First-principles data

Ba2IrNiZn6 (R-3m), -1% uniaxial strain along [1-100] / r²SCAN / cell length a 6.627 angstrom / lattice constant c 16.85 angstrom / density 7.090 g cm⁻³ / nearest-neighbor distance averaged over all atoms 2.565 angstrom / shortest Ni–X distance (X in the first shell) 2.355 angstrom / distance from nickel to the furthest atom in its first coordination sphere 2.357 angstrom
NbSn2PtSe8 (P2/m, monoclinic), on the lattice of NbSn2PtS8 / HSE06+D3(BJ) / computed electronic band gap 0.00 eV
Mn2Co2Al7 (C2/m, monoclinic) / PET-OMat-S (machine-learned potential) / enthalpy of formation -0.35 eV atom⁻¹
NaHg2GaSe3S (Cm), on the lattice of AgHg2GaSe3S / HSE / computed minimum direct band gap 1.406 eV
NbWCo10 (P312, trigonal), at 4.5 GPa / GGA-PBEsol / magnetic moment per atom 0.69 μB per atom
C6H22Cl4N2Sn (P-1, triclinic) / r²SCAN / computed electronic band gap 4.96 eV
C2N2O6S2 (C2/c, monoclinic), at 3 GPa / r²SCAN+D3(BJ) / frequency of the lowest Γ-point optical mode (negative values denote imaginary frequencies) 70.14 cm-1
ThPb (P4/mmm, tetragonal) / HSE / density of states within about 0.2 eV of the Fermi energy 0.289 states/eV per atom / average Fermi velocity 5.102 10⁵ m/s
Ni2BC (P21/m) / r²SCAN / cell volume per atom 8.0 A^3/atom
ZnLi7 (Fm-3m, cubic) / SevenNet-0 (machine-learned potential) / K0 21 GPa
HfTi2Si3 (P-1, triclinic) / HSE (remark: doubtful: it includes the strain energy of another functional's geometry) / enthalpy of formation -0.82 eV atom⁻¹
MgCd4S3Se2 (C2/m) / GGA-PBEsol / cell volume per atom 20.4 A^3/atom
C7H7Cl2CuN7 (P-1, triclinic) / mTASK / largest atomic spin magnetic moment 0.627 Bohr magnetons
CdZrSi2O7 (C2, monoclinic), -4.5% uniaxial strain along [100] / ωB97X / computed minimum direct band gap 10.71 eV
Au2Zn3Ga3 (R32, rhombohedral) / r²SCAN / cell volume per atom 15.9 A^3/atom
HfSbTe4 (C2, monoclinic) / PET-OMAD-S (machine-learned potential) (remark: doubtful: it includes the strain energy of another functional's geometry) / enthalpy of formation -0.40 eV atom⁻¹